Computed values

Compound & Space group & Case & Theory & Result \\
\hline
Ta6Mo & C2/m & +1% uniaxial strain along [010] & EAM (force field) & E_strain 0.808 meV atom⁻¹; uniaxial stress (+ tensile, − compressive) 1.479 GPa \\
SrScSn2Si2 & Amm2 & -1.5% biaxial strain in the (001) plane & revTPSS & D(E) averaged from about 0.2 eV below to about 0.2 eV above EF 0.443 states/eV per atom \\